DFT (r2SCAN) predicts that potassium metagallate in Cmce has an E$_{f}$ of -2.0 eV/atom.
PBE0 gives lithium difluorophosphate in Pnma an E$_{f}$ of -2.6 eV/atom.
DFT (r2SCAN) predicts that Fe$_{3}$AlO$_{6}$ in Pc has an E$_{f}$ of -2.1 eV/atom.
r²SCAN+rVV10 predicts that indium(I) iodide in P4/nmm has an E$_{f}$ of -0.5 eV/atom. Measurements on InI (Cmcm) find a formation enthalpy of -27.8 kcal/mol (298 K).
hybrid DFT (HSE06) gives LiPbLuF6 in P-6 an E$_{f}$ of -3.3 eV/atom.
DFT (r2SCAN) predicts that Sc2AlGe2 in Immm has an E$_{f}$ of -0.7 eV/atom.
DFT (r2SCAN) gives Sr$_{2}$YCu$_{3}$O$_{7}$ in Pmmm an E$_{f}$ of -2.1 eV/atom.
hybrid DFT (HSE06) gives Hf$_{11}$Ge$_{5}$O$_{32}$ in P$\bar{4}$ an E$_{f}$ of -3.0 eV/atom.